Simulation summary

crystal & theory & remark & result \\
\hline
reaction CN* → C* + N* on Si-terminated MnP-type RhSi(011) (axes b < a < c) & optB88-vdW//rev-vdW-DF2 & the same calculation in rev-vdW-DF2 missed its lab check; the barrier may be too low, as DFT didn't follow the whole path & activation barrier relative to the adsorbed reactant 3.24 eV \\
breakdown of CC(O)O already adsorbed on iridium (111) into CO₂* and adsorbed C & r2SCAN+rVV10//rev-vdW-DF2 & the same calculation in rev-vdW-DF2 missed its lab check & activation barrier relative to the adsorbed reactant 0.52 eV \\
dissociation of adsorbed SiHCl₂ into SiHCl* and Cl* on Si-terminated C54 TiSi₂(111) & r2SCAN+rVV10//rev-vdW-DF2 & the same calculation in rev-vdW-DF2 missed its lab check & activation barrier relative to the adsorbed reactant 0.20 eV \\
MoOI₄(ads) → MoI₄(ads) + O(ads) on Si-terminated tetragonal MoSi₂(112) & RPBE//rev-vdW-DF2 & the surface itself rearranges; an earlier saddle may be higher & activation barrier relative to the adsorbed reactant 0.58 eV \\
ring-opening reaction of cyclo[CCCHCHCHCH]* to adsorbed CCHCHCHCHC over Ru(101̄1) & optB88-vdW//rev-vdW-DF2 & the same calculation in rev-vdW-DF2 missed its lab check & activation barrier relative to the adsorbed reactant 1.34 eV \\
decomposition of adsorbed Co(CO)(NO) to adsorbed Co(NO) and adsorbed CO on the Co(0001) surface & optB88-vdW//rev-vdW-DF2 & the same calculation in rev-vdW-DF2 missed its lab check; a ligand is bound by another atom than usual & activation barrier relative to the adsorbed reactant 0.32 eV \\
N(CH₃)₂* → CH₃NCH₂* + H* step on the Ni-terminated δ-Ni₂Si(100) slab (axes b < a < c) & RPBE//rev-vdW-DF2 & - & activation barrier relative to the adsorbed reactant 0.67 eV \\
the reaction NHNH* → 2 NH* on Ni(111) & optB88-vdW//rev-vdW-DF2 & the same calculation in rev-vdW-DF2 missed its lab check & activation barrier relative to the adsorbed reactant 0.45 eV; energy of the activated complex relative to the reactant in the gas phase -1.41 eV \\